We ran HSE06 on a calcium-for-indium substitution (CaIn) in zinc-blende InP (in the q = -1 charge state) and found that its Ca–P interatomic distance (4 closest P neighbours) is 2.72 Å and its Ca–P stretching force constant for the 4 nearest P neighbors is 5.0 eV/Å².
When MoCl5 adsorbed on a full inhibitor layer of pentanenitrile (bound by BuCN → C5H8N* + ½ H2; 2.7 per nm²) on bare tungsten(110) (cell footprint 1.48 nm²) is calculated with r2SCAN+rVV10 (remark: not checked against measurements), the non-dissociative adsorption energy (negative if bound) is -2.10 eV.
When a shorted metal-ferroelectric-metal structure of Pca2_1 Hf0.5Zr0.5O2(001) with W(110) as top and bottom electrodes (monodomain layer 8 cation planes thick, ordered cation sublattice, abrupt junctions, bcc W strained to be commensurate with the layer, P measured from cubic fluorite, H-rich upper interface (1/2 extra per outermost cation), polarized toward it) is calculated with r2SCAN+rVV10 (remark: not checked against measurements), the shift in the top-electrode electron injection barrier, referenced to the stoichiometric interface is -0.15 eV.
When an As dangling bond (back-bonded to two Ga and one Al) near the Al2O3/As-terminated GaAs(001) interface (1.0 Å into the GaAs from interface 2, the lower As-terminated (001) face of GaAs against Al2O3, total charge 0, reaction: As• + H2 → As-H + H) is calculated with HSE06 + transition-state theory with a kT/h prefactor (remark: one path at one site in one model; the released atom ends up bonded, not free; not checked against measurements), the log₁₀ of the forward reaction rate (s⁻¹) including zero-point energy at 125 °C is 6.3 and the log₁₀ of the forward reaction rate (s⁻¹) including zero-point energy at 400 °C is 9.2.
When a gallium-for-yttrium substitution (GaY) in YAG (Y3Al5O12) is calculated with G0W0@r2SCAN + r2SCAN relaxation energies (remark: the host's gap may be too narrow; not converged with the cell's size; not checked against measurements), the (0/2-) CTL above the VBM is 5.64 eV.
When a Ga atom (bonded to 6 O; to 4 O without the defect; 2.32 Å from the defect) at interstitial H (charge -1; as a hydroxyl; nearest metals Ga at 2.3 Å, In at 2.5 Å, In at 2.5 Å, In at 2.8 Å and Ga at 2.9 Å) in amorphous In-Ga-Zn oxide (In:Ga:Zn = 3:1:1) is calculated with HSE06 on r2SCAN geometries (remark: such values missed their lab check; a learned potential made the glass; it may ionize in a larger cell; metals trap two of the electrons, and in HSE06 such forms are almost never as stable as charge +1; includes a lasting rearrangement of the glass), the C_Q (e²qQ/h) of ⁷¹Ga is -12.1 MHz.
When the gas-phase reaction Co(CH2CHCH2)(CO)3 + N2H4 → Co(NH2NH)(CO)3 + CH3CHCH2 is calculated with transition-state theory with Eckart tunneling on PW6B95-D3(BJ)//ωB97X-D3(BJ) (remark: the same calculation in ωB97M-V missed its lab check on rates), the log10 of the high-pressure-limit rate constant (cm³ molecule⁻¹ s⁻¹) at 100 °C is -27.9, the log10 of the high-pressure-limit rate constant (cm³ molecule⁻¹ s⁻¹) at 200 °C is -25.1, the log10 of the high-pressure-limit rate constant (cm³ molecule⁻¹ s⁻¹) at 300 °C is -23.2 and the log10 of the high-pressure-limit rate constant (cm³ molecule⁻¹ s⁻¹) at 400 °C is -21.9.
When an O atom (bonded to 3 In at 2.06 to 2.12 Å) in melt-quenched amorphous InGaZnO4 (quench rate 270 K/ps) (pristine, quenched model 6) is calculated with r2SCAN with semicore states (remark: such values missed their lab check; a learned potential made the glass), the oxygen-17 quadrupolar coupling C_Q is 4.09 MHz.
When NaCl-type AlN with Y substituting 41.7% of the cations (stress-free, Al28Y20N48 SQS supercell, one configuration) is calculated with r2SCAN+rVV10 (remark: this method missed its lab check), the energy relative to the wurtzite phase is 221.1 meV per formula unit.
We ran r2SCAN on the complex formed by a carbon-for-silicon substitution and a lithium interstitial (C_Si–Li_i) in alpha-quartz SiO2 [P3221] (charge -1, atom: Li with 3 O at 1.74 to 2.32 Å, part of the defect) and found that its ground-state partial charge on lithium from Bader analysis is 0.86 e.
When interstitial Cr in BN [F-43m] is calculated with HSE06, the nearest-neighbour distance dNN of Cr (neighbour: N), charge +3 is 1.85 Å, the nearest-neighbour distance dNN of Cr (neighbour: B), charge +2 is 1.83 Å, the nearest-neighbour distance dNN of Cr (neighbour: B), charge +1 is 1.79 Å, the nearest-neighbour distance dNN of Cr (neighbour: B), charge 0 is 1.78 Å and the nearest-neighbour distance dNN of Cr (neighbour: B), charge -2 is 1.81 Å.
We ran rev-vdW-DF2//r2SCAN+rVV10 on SiF4 on 4H-SiC(0001) terminated by one H atom per surface Si atom (adsorbed as the whole molecule, 1.02 per square nanometre) (remark: not checked against measurements) and found that its adsorption energy (negative if bound) is -0.15 eV.